Q: What does RPBE give for Sn at the Σ11(332)[1-10] STGB in bcc Mo (1.07 solute atoms per nm²) (remark: the same calculation in r2SCAN missed its lab check)?
A: The energy change on moving the solute from its most stable bulk Mo site to the most stable segregation site (negative if bound) is -0.76 eV.